First-principles data

r²SCAN+rVV10 run on fluorinated wz-ZnO(10-10), 11.9 F/nm², etch step *ZnF + HF(g) → *ZnF-F + H (on 1 O), where F is shared with Zn and Zn (HF splitting its H-F bond), Zn site with starting neighbours O 1.88 Å, O 1.93 Å, O 1.99 Å, F 2.05 Å, cell area 1.34 nm² (remark: the surface is metastable, as it has a lower form; charges from the smooth valence density) finished: net charge of the gas-derived atoms from Bader analysis of the adsorbed product state = -0.14 e
r²SCAN+rVV10 run on α-cristobalite SiO2(101) surface with 4.9 NH2 groups per nm², etch step (*O)2SiF2 + H2O(g) → (*O)SiF2(OH) + *OH (H2O breaking the Si-O back bond; once the site has reacted with 1 HF), 1.63 nm² slab model (remark: the surface is metastable, as it has a lower form; charges from the smooth valence density) finished: net charge of the gas-derived atoms from Bader analysis of the adsorbed product state = -0.13 e
r²SCAN+rVV10 run on clean AlN(11-20), reaction Si2H6(g) → SiH3* + SiH3* (dissociative adsorption; SiH3 goes to the N atom and SiH3 to the Al atom) at two bonded surface atoms (bare Al and bare N), 1.07 nm² cell (remark: charges from the smooth valence density) finished: Q_Bader (gas-derived atoms, transition state) = -0.06 e, adsorbed-product Bader charge summed over the atoms from the gas = -0.05 e
r²SCAN+rVV10 run on bare α-Al2O3(1-102), etch step COF2(g) → COF (on 1 Al and 1 O) + F (on 1 Al) (COF2 breaking its C-F bond), 1.22 nm² cell (remark: charges from the smooth valence density) finished: net charge of the gas-derived atoms from Bader analysis of the adsorbed product state = -0.34 e
r²SCAN+rVV10 run on hydroxylated hexagonal La2O3(0001), with 10.0 OH per nm², etch step HBr(g) → Br (on 2 La) + H (on 1 OH) (HBr splitting its H-Br bond, starting over La and O), 1.20 nm² slab model (remark: the surface has many forms, and lower ones may exist; the surface is metastable, as it has a lower form; charges from the smooth valence density) finished: net charge of the gas-derived atoms from Bader analysis of the adsorbed product state = -0.12 e
r²SCAN+rVV10 run on clean InP(001)-(2×4) mixed-dimer reconstruction, reaction NH3(g) → NH2* + H* (dissociative adsorption; NH2 goes to the In atom and H to the P atom) at the two atoms of one dimer (bare In and bare P), lateral cell size 2.77 nm² (remark: charges from the smooth valence density) finished: Q_Bader (gas-derived atoms, transition state) = -0.36 e, adsorbed-product Bader charge summed over the atoms from the gas = -0.95 e
r²SCAN+rVV10 run on clean Cu2O(111), etch step SOCl2(g) → Cl (on 1 Cu) + SOCl (on 3 Cu), with the surface's Cu-Cu and Cu-Cu formed, and Cu-Cu, Cu-Cu, Cu-Cu and Cu-Cu parted (SOCl2 breaking its S-Cl bond), 1.24 nm² slab model (remark: the surface is metastable, as it has a lower form; charges from the smooth valence density) finished: net charge of the gas-derived atoms from Bader analysis of the adsorbed product state = -0.89 e
r²SCAN+rVV10 run on β-Si3N4(0001) (F: 6.0 nm⁻², NH: 6.0 nm⁻²), etch step (*N)2(*NH)SiF + HCl(g) → (*N)(*NH)SiClF + *NH (HCl breaking the Si-N back bond (to *N)), 1.50 nm² slab model (remark: the saddle covers only a later part of the step; charges from the smooth valence density) finished: combined Bader charge at the saddle point of the atoms originally in the gas phase = -0.29 e